At the hybrid DFT (HSE06) level, BaSnNb2O8 (C2/m) shows an average volume per atom of 17.7 Å³/atom.

According to DFT-LDA, indium at the gallium position (InGa) in Al5 Ga1 N3 P3 (P3m1, No. 156) (1 in every 4 substituted) has a calculated gap between the highest occupied and lowest unoccupied levels of 0.000 eV.

At the DFT-LDA level, bromine at the tellurium position (BrTe) (site 2 of 3) in ordered Mg<sub>0.4</sub>Cd<sub>0.6</sub>Se<sub>0.4</sub>Te<sub>0.6</sub> (Cm, No. 8) (1 in every 9 substituted) shows a calculated largest spacing between adjacent energy levels near the Fermi level of 0.799 eV and a calculated gap between the highest occupied and lowest unoccupied levels of 0.000 eV.

At the DFT (r2SCAN) level, Al3 As5 In4 P2 (Cm, No. 8) shows an a-axis lattice constant of 7.176 Å, a cell length b of 4.143 Å and a unit cell dimension c of 23.89 Å.